Calculated properties

According to GGA-PBEsol, a neutral Cs self-interstitial in CsBe2BO3F2 (R32) (36-atom supercell, referenced to the pure elements) has a formation enthalpy of 2.65 eV.
At the HSE06@PBE level, the (110) surface of BeZnO2 (I-42d) (7.6 Å film) shows an ionization potential (IP) of 7.70 eV.
According to GGA-PBEsol, Ti2MnOs (Fm-3m) has a N(E) within ~0.4 eV of EF of 0.703 states/eV per atom.
According to LDA, a freestanding sheet of BN (P-6m2) (layer count 2) (remark: doubtful) has an ionization potential (IP) of 6.22 eV.